r2SCAN+rVV10 predicts that the band of the Si-O stretch of OH bonded to Si (mixed with the motion of the slab's own bonds; 2 modes per cell) at the reacting site before the step O-H* + HfCl4 → O-HfCl3* + HCl on (101) face of α-cristobalite SiO2 bearing 2.4 –OSi(CH3)3 and 2.4 –OH groups per square nanometer (lateral cell size 1.6 nm²) (remark: such values missed their lab check in r2SCAN+rVV10; one of several forms of this termination) has a harmonic wavenumber (intensity-weighted mean) of 956 cm-1 and a harmonic wavenumber with D in place of H of 934 cm-1.